First-principles data

[r2SCAN, from the optical spectrum] Hf3AlC2 MAX phase: Drude plasma frequency = 3.71 eV
[r2SCAN] iron gallium silicide Fe3GaSi2 (space group P6/mmm): G-modulus = 98 GPa, Young's modulus = 241 GPa
[r2SCAN with the coupling to phonons] titanium aluminum carbide Ti3AlC4 (space group Pm-3m): electronic heat capacity coefficient calculated with r2SCAN, after any correction for spin-orbit interaction = 9.00 mJ/(mol K²)
[HSE06] sodium scandium bromide Na3ScBr6 (space group P-31c): magnetic moment = 0.00 μB per atom